Calculated properties

With r2SCAN+rVV10, we obtain for TmAgP2Se6 (No. 163) a per-atom electron population of the occupied Ag(4d) states of 9.9, a band center ε_4d − E_VBM of occupied Ag states of -3.02 eV, a per-atom electron population of the occupied Tm(5d) states of 1.8, a per-atom electron population of the occupied P(3p) states of 3.0, a per-atom electron population of the occupied Se(4p) states of 4.5 and a band center ε_4p − E_VBM of occupied Se states of -2.56 eV.
With r2SCAN, we obtain for Ba4SrSn3O12 (No. 229) a per-atom electron population of the occupied Ba(5p) states of 5.9, a centroid of the occupied Ba 5p PDOS (E_F = 0) of -10.69 eV, a per-atom electron population of the occupied Sn(5s) states of 0.6, a centroid of the occupied Sn 5s PDOS (E_F = 0) of -5.82 eV, a per-atom electron population of the occupied Sn(5p) states of 0.9 and a centroid of the occupied Sn 5p PDOS (E_F = 0) of -3.22 eV.
With r2SCAN, we obtain for Pt2Ag3Au3 (No. 71) a per-atom electron population of the occupied Pt(5d) states of 9.2, a centroid of the occupied Pt 5d PDOS (E_F = 0) of -2.45 eV, a per-atom electron population of the occupied Ag(4d) states of 9.8, a centroid of the occupied Ag 4d PDOS (E_F = 0) of -4.52 eV, a per-atom electron population of the occupied Au(5d) states of 9.8 and a centroid of the occupied Au 5d PDOS (E_F = 0) of -4.28 eV.
With r2SCAN, we obtain for La2IrGa10 (No. 139) a per-atom electron population of the occupied Ga(4s) states of 1.0, a centroid of the occupied Ga 4s PDOS (E_F = 0) of -6.79 eV, a per-atom electron population of the occupied Ga(4p) states of 2.0 and a centroid of the occupied Ga 4p PDOS (E_F = 0) of -3.60 eV.
With r2SCAN+rVV10, we obtain for ThAs (Fm-3m) a per-atom electron population of the occupied Th(6d) states of 2.7, a per-atom electron population of the occupied Th(5f) states of 0.5, a centroid of the occupied Th 5f PDOS (E_F = 0) of -1.92 eV, a per-atom electron population of the occupied As(4s) states of 1.4, a centroid of the occupied As 4s PDOS (E_F = 0) of -11.04 eV and a per-atom electron population of the occupied As(4p) states of 3.6.
With r2SCAN, we obtain for BaPtZn2 (R-3m) a per-atom electron population of the occupied Ba(5p) states of 6.0, a centroid of the occupied Ba 5p PDOS (E_F = 0) of -14.28 eV, a per-atom electron population of the occupied Pt(5d) states of 9.4, a centroid of the occupied Pt 5d PDOS (E_F = 0) of -3.16 eV, a per-atom electron population of the occupied Zn(3d) states of 10 and a centroid of the occupied Zn 3d PDOS (E_F = 0) of -7.47 eV.
With r2SCAN, we obtain for Na2PuTiSe4 (No. 10) a per-atom electron population of the occupied Pu(6d) states of 2.2, a per-atom electron population of the occupied Pu(5f) states of 5.3, a centroid of the occupied Pu 5f PDOS (E_F = 0) of -1.40 eV, a per-atom electron population of the occupied Ti(3d) states of 2.6, a centroid of the occupied Ti 3d PDOS (E_F = 0) of -2.01 eV and a per-atom electron population of the occupied Se(4p) states of 4.7.
Calculations on Ca2As (No. 225) with r2SCAN+rVV10 yield a per-atom electron population of the occupied As(4s) states of 1.8, a centroid of the occupied As 4s PDOS (E_F = 0) of -11.34 eV, a per-atom electron population of the occupied As(4p) states of 4.9 and a centroid of the occupied As 4p PDOS (E_F = 0) of -3.28 eV.
With r2SCAN+rVV10, we obtain for Rb2NaI3 (No. 71) a per-atom electron population of the occupied Rb(4p) states of 6.0, a band center ε_4p − E_VBM of occupied Rb states of -9.52 eV, a per-atom electron population of the occupied I(5p) states of 5.7 and a band center ε_5p − E_VBM of occupied I states of -0.69 eV.
With r2SCAN, we obtain for Pd2SnAs (No. 14) a per-atom electron population of the occupied As(4s) states of 1.7, a centroid of the occupied As 4s PDOS (E_F = 0) of -11.41 eV, a per-atom electron population of the occupied As(4p) states of 3.4 and a centroid of the occupied As 4p PDOS (E_F = 0) of -4.05 eV.
With r2SCAN, we obtain for Ba2Zn4Ge3Bi (P-4m2) a per-atom electron population of the occupied Ba(5p) states of 6.0, a centroid of the occupied Ba 5p PDOS (E_F = 0) of -13.88 eV, a per-atom electron population of the occupied Zn(3d) states of 10, a centroid of the occupied Zn 3d PDOS (E_F = 0) of -7.64 eV, a per-atom electron population of the occupied Ge(4s) states of 1.8 and a centroid of the occupied Ge 4s PDOS (E_F = 0) of -8.36 eV.
Calculations on Mg5Cu (P4/mmm) with r2SCAN yield a per-atom electron population of the occupied Cu(3d) states of 9.9 and a centroid of the occupied Cu 3d PDOS (E_F = 0) of -3.25 eV.